Computed values

Within r²SCAN, arsenic dioxide (space group C2/c) is found to have a mean first-shell distance at the As site of 1.883 angstrom.
Within r²SCAN+D3(BJ), AsF₈MgO₂V (space group Cm) (with the lattice vectors of MgNbVO₂F₈) (remark: doubtful: two programs disagree under rVV10) is found to have a mean first-shell distance at the As site of 1.593 angstrom.